Within PBEsol ΔSCF on r2SCAN+rVV10 geometries, a C atom (bonded to 3 H and N; one of 4 alike) of intact adsorbed SiH2(NMe2)2 on bare Si(100), with buckled dimers (p(2×2)) (coverage 0.85 per nm²) (remark: its lab check passed, but had no case like this; partly dissociated, with a bond stretched by over 18%) is found to have a core-level C 1s binding energy (from the vacuum level of the adsorbate-free surface, calibrated to one measured line) of 291.02 eV.
A C atom (in CH3; bonded to 3 H, and to 3 W of the surface) of reacted SiMe3(NHSiMe3) (split into C5H16NSi2 (on W) and CH3 (on W)) on pristine tungsten (110) substrate (adsorbed at a surface density of 0.88 × 10¹⁴ per cm²) was studied in r2SCAN ΔSCF on r2SCAN+rVV10 geometries (remark: its lab check passed, but had no case like this; other products may be lower), where its core-level C 1s binding energy (from the Fermi level, calibrated to one measured line) equals 284.41 eV.
A C atom (bonded to H, 2 C and Hf; one of 10 alike) of intact adsorbed HfCp2Cl2 on Al2O3 (amorphous, 7.2 surface OH per nm²) (adsorbed at a surface density of 0.90 × 10¹⁴ per cm²) was studied in r2SCAN ΔSCF on r2SCAN+rVV10 geometries (remark: its lab check passed, but had no case like this; one small patch, and a learned potential made the glass; the surface is metastable, as it has a lower form), where its core-level C 1s binding energy (from the vacuum level of the adsorbate-free surface, calibrated to one measured line) equals 289.70 eV.
Within r2SCAN ΔSCF on r2SCAN+rVV10 geometries, a C atom (in a molecule with no bond to the surface; bonded to 3 H and C; one of 6 alike) of intact adsorbed SiH2(NHtBu)2 on SiO2 (amorphous, 4.1 surface OH per nm²) (adsorbed at a surface density of 0.69 × 10¹⁴ per cm²) (remark: its lab check passed, but had no case like this; one small patch, and a learned potential made the glass; the surface is metastable, as it has a lower form) is found to have a core-level C 1s binding energy (from the vacuum level of the adsorbate-free surface, calibrated to one measured line) of 289.88 eV.